Calculated properties

According to Boltzmann transport at a constant relaxation time (r²SCAN's bands fitted to HSE06's, with spin-orbit coupling), Ag3AsO4 [P-43n] (temperature: 300, bands: hse06, doping: 20) has a Seebeck coefficient at 300 K and a hole concentration of 10²⁰ cm⁻³ in the constant relaxation time approximation of 270 μV K⁻¹, a conductivity effective mass at a hole concentration of 10²⁰ cm⁻³ and 300 K of 1.77 m₀, a Fermi surface complexity factor at 300 K for a hole concentration of 10²⁰ cm⁻³ of 3.1, a maximum p-type power factor at 300 K (τ = 10 fs) of 17.1 μW/(cm K²), a doping-optimized p-type power factor along the most favorable axis at 300 K for a 10 fs scattering time of 17.1 μW/(cm K²) and a p-type PF_best/PF_worst at 300 K and the optimal doping for the best axis of 1.0.